r2SCAN gives the (100) surface of Ru2Ge3 (P-4c2) (ending in half a plane of Ge over Ge and 2 Ru, from the bulk band edges) a CBM depth below vacuum of 4.1 eV.
r2SCAN gives the (11-20) face of Cl3H6O6Rb3Te (R-3c) (outermost layer Cl, subsurface 2 Rb, from the bulk band edges) a CBM depth below vacuum of 2.1 eV.